{"formula": "RuCuAl2", "sg": "Cmme", "xc": "PET-OMat-S (machine-learned potential)", "lowest zone-center optical phonon frequency (negative if imaginary) [cm^-1]": 116.0}
{"formula": "CaAu4P2", "sg": "R-3m", "xc": "MACE-MPA-0 (machine-learned potential)", "lowest zone-center optical phonon frequency (negative if imaginary) [cm^-1]": 24.61}
{"formula": "Y2TeH4", "sg": "R-3m", "xc": "r²SCAN+D3(BJ)", "lowest zone-center optical phonon frequency (negative if imaginary) [cm^-1]": 110.4, "mean high-frequency relative permittivity": 8.329, "orientationally averaged refractive index in the long-wavelength limit": 2.886}
{"formula": "Mo3IrRuAl3", "sg": "P3m1", "xc": "PET-OMAD-S (machine-learned potential)", "lowest zone-center optical phonon frequency (negative if imaginary) [cm^-1]": 101.0}
{"formula": "RbNaZnO2", "sg": "C2/c", "xc": "HSE06", "lowest zone-center optical phonon frequency (negative if imaginary) [cm^-1]": 56.04}
{"formula": "IrCu2Al", "sg": "P2/m", "xc": "PBEsol", "lowest zone-center optical phonon frequency (negative if imaginary) [cm^-1]": 45.22}
{"formula": "α-WO3", "sg": "P4/nmm", "case": "shear strain of +1.5% between the [001] and [110] directions", "xc": "r2SCAN", "lowest zone-center optical phonon frequency (negative if imaginary) [cm^-1]": -171.9}
{"formula": "In3BN2P2", "sg": "P-4m2", "case": "under biaxial strain of +0.75% in the (001) plane", "xc": "PBEsol", "lowest zone-center optical phonon frequency (negative if imaginary) [cm^-1]": 67.42}
{"formula": "Pt3In4", "sg": "R-3m", "xc": "PBEsol", "lowest zone-center optical phonon frequency (negative if imaginary) [cm^-1]": 36.78}
{"formula": "Mg3Zn2Sn", "sg": "P4/mmm", "xc": "PBEsol", "lowest zone-center optical phonon frequency (negative if imaginary) [cm^-1]": 47.10}
{"formula": "Nb2MoZn", "sg": "P4/mmm", "case": "-1.5% uniaxial strain along [110]", "xc": "PBEsol", "lowest zone-center optical phonon frequency (negative if imaginary) [cm^-1]": 135.6}
{"formula": "Ag2CdGeSeTe3", "sg": "Cm", "xc": "PBEsol", "lowest zone-center optical phonon frequency (negative if imaginary) [cm^-1]": 26.89}
{"formula": "NaZn2AlS4", "sg": "I-42m", "xc": "PBEsol", "lowest zone-center optical phonon frequency (negative if imaginary) [cm^-1]": 85.28, "mean high-frequency relative permittivity": 5.115, "orientationally averaged refractive index in the long-wavelength limit": 2.262, "refractive index difference ne − no": -0.029}
{"formula": "RbAgC2", "sg": "P4/mmm", "xc": "r2SCAN", "lowest zone-center optical phonon frequency (negative if imaginary) [cm^-1]": 41.42}
{"formula": "ordered CaS0.5Te0.5", "sg": "P4/mmm", "xc": "HSE06", "lowest zone-center optical phonon frequency (negative if imaginary) [cm^-1]": 65.16}
{"formula": "HfTaSe2Te2", "sg": "P-3m1", "xc": "rVV10", "lowest zone-center optical phonon frequency (negative if imaginary) [cm^-1]": 21.72}
{"formula": "MnZnGa", "sg": "P4/nmm", "xc": "r2SCAN", "lowest zone-center optical phonon frequency (negative if imaginary) [cm^-1]": 90.31}
{"formula": "KAsF6", "sg": "R-3", "case": "+3% uniaxial deformation along [0001]", "xc": "r2SCAN", "lowest zone-center optical phonon frequency (negative if imaginary) [cm^-1]": 67.54, "mean high-frequency relative permittivity": 1.948, "orientationally averaged refractive index in the long-wavelength limit": 1.396, "refractive index difference ne − no": 0.008}
{"formula": "Zr5In", "sg": "P-62m", "xc": "PET-OMat-S (machine-learned potential)", "lowest zone-center optical phonon frequency (negative if imaginary) [cm^-1]": 81.71}
{"formula": "ordered Cd0.4Hg0.4Zn0.2Se", "sg": "Cm", "xc": "Stillinger-Weber (force field)", "lowest zone-center optical phonon frequency (negative if imaginary) [cm^-1]": 52.67}
{"formula": "C40 VSi2", "sg": "P6222", "case": "+2% biaxial strain in the (11-20) plane, other dimensions held", "xc": "HSE06", "lowest zone-center optical phonon frequency (negative if imaginary) [cm^-1]": 167.2}
{"formula": "Ta2NbW5", "sg": "Pmm2", "xc": "PET-OMAD-S (machine-learned potential)", "lowest zone-center optical phonon frequency (negative if imaginary) [cm^-1]": 102.7}
{"formula": "Ni2CuAl2", "sg": "P3m1", "xc": "EAM (force field)", "lowest zone-center optical phonon frequency (negative if imaginary) [cm^-1]": 113.4}
{"formula": "β-ZrNBr", "xc": "CHGNet 0.3.0+D3(BJ) (machine-learned potential)", "lowest zone-center optical phonon frequency (negative if imaginary) [cm^-1]": 47.24}
{"formula": "ordered TaSnS3.5Se0.5", "sg": "P3m1", "case": "+0.75% uniaxial deformation along [11-20]", "xc": "r²SCAN+D3(BJ)", "lowest zone-center optical phonon frequency (negative if imaginary) [cm^-1]": 17.45}
{"formula": "LiCu3TiS4", "sg": "P-43m", "xc": "PBEsol", "lowest zone-center optical phonon frequency (negative if imaginary) [cm^-1]": 84.34, "mean high-frequency relative permittivity": 7.061, "orientationally averaged refractive index in the long-wavelength limit": 2.657, "refractive index difference ne − no": 0.000}
{"formula": "K2SeI4", "sg": "I4/mmm", "case": "shear strain of +2.25% between the [001] and [110] directions", "xc": "PBEsol", "lowest zone-center optical phonon frequency (negative if imaginary) [cm^-1]": 28.72, "mean high-frequency relative permittivity": 4.591, "orientationally averaged refractive index in the long-wavelength limit": 2.143}
{"formula": "N", "sg": "C222_1", "case": "at p = 3 GPa", "xc": "vdW-DF3-opt1", "lowest zone-center optical phonon frequency (negative if imaginary) [cm^-1]": 57.48}
{"formula": "LaHg3Al", "sg": "I4mm", "case": "under biaxial strain of -0.5% in the (001) plane", "xc": "PBEsol", "lowest zone-center optical phonon frequency (negative if imaginary) [cm^-1]": 36.06}
{"formula": "TaC", "sg": "P-62m", "xc": "r2SCAN", "lowest zone-center optical phonon frequency (negative if imaginary) [cm^-1]": 95.37}
{"formula": "TeSe3O", "sg": "P1", "case": "-2% biaxial strain in the (010) plane", "xc": "PBEsol", "lowest zone-center optical phonon frequency (negative if imaginary) [cm^-1]": 36.60}
{"formula": "LaTeBr", "sg": "P4/nmm", "xc": "r2SCAN", "lowest zone-center optical phonon frequency (negative if imaginary) [cm^-1]": 60.24, "mean phonon thermal conductivity κph at a temperature of 300 K [W m-1 K-1]": 2.372, "in-plane (⊥ c) lattice thermal conductivity at room temperature [W m-1 K-1]": 2.506, "lattice thermal conductivity κL along c at room temperature [W m-1 K-1]": 2.104, "isotopically pure lattice thermal conductivity κ_pure at room temperature, averaged over x, y and z [W m-1 K-1]": 2.391}